Calculated properties

With DFT (PBEsol), we obtain for Pt6InGe (space group I-42m) a lowest optical phonon at the zone centre (negative if imaginary) of 25.72 cm⁻¹.

With PET-MAD-S 1.6 (machine-learned potential), we obtain for TiMo5CuAg (space group Pmm2) a lowest optical phonon at the zone centre (negative if imaginary) of 123.2 cm⁻¹.

With bond-order (force field), we obtain for wurtzite CdTe (space group P63mc) (+1% uniaxial strain along [0001]) a lowest optical phonon at the zone centre (negative if imaginary) of 46.47 cm⁻¹.

With DFT (PBEsol), we obtain for magnesium monosulfide (MgS) (space group P42/mnm) ((110)-plane biaxial strain: -2%) a lowest optical phonon at the zone centre (negative if imaginary) of 30.77 cm⁻¹.